Simulation summary

1. InGaP2 (P3m1): HSE06@PBE calculated minimum vertical band gap 1.352 eV; vs measured: Ga0.5In0.5P (alloy, F-43m): band gap = 1.85 eV (direct)
2. CdPb (P-6m2), (11-20) surface, 10.2 Å film: PBE calculated VBM–CBM gap 0.0 eV
3. tetragonal MgHgCd2Te4 (I-4, tetragonal): PBEsol effective mass of electrons 0.06 mₑ
4. trigonal InAl2N2P (P3m1, trigonal): r2SCAN lattice constant a 3.482 Å, lattice parameter c 8.703 Å
5. InGaAlAs3 (Pmm2): LDA heat of formation -0.3 eV/atom
6. NaPt3B (P6/mmm): LDA average DOS within approximately ±0.4 eV of the Fermi level 0.292 states/eV per atom
7. orthorhombic ordered Hf0.5Zr0.5Si (Pmn21, orthorhombic), neutral Hf vacancy, 32-atom cell, from the pure elements: PBEsol energy of formation 3.8 eV
8. chalcopyrite CuAlSe2 (I-42d, tetragonal): PBE0+D3(BJ) calculated VBM–CBM gap 2.8 eV; vs measured: band gap = 2.65 eV (chalcopyrite, 110 K, direct)
9. trigonal PbSiGe2 (P3m1, trigonal), neutral Si-on-Ge antisite defect (next to 1 Pb and 3 Si), 32-atom cell, from the pure elements: LDA (remark: doubtful: it includes the strain energy of another functional's geometry) energy of formation 0.2 eV
10. Ga2AlInSb4 (Pm): PBE ρ 5.038 g/cm³, nearest-neighbor distance averaged over all atoms 2.712 Å, mean interatomic distance between aluminum and its 4 nearest neighbouring atoms 2.698 Å, mean interatomic distance between indium and its 4 nearest neighbouring atoms 2.832 Å
11. orthorhombic MoP2(0 1 0) surface (Cmc21, orthorhombic), 16.7 Å film: PBE (remark: doubtful: it includes the strain energy of another functional's geometry) γ_surf 1.3 J/m²
12. rutile GeO2 (P42/mnm, tetragonal), neutral O vacancy, 24-atom cell: PBEsol+D3(BJ) calculated largest energy gap near the Fermi level 1.398 eV, calculated HOMO-LUMO gap 1.398 eV; vs measured: undoped GeO2 (rutile, P42/mnm): band gap = 4.68 eV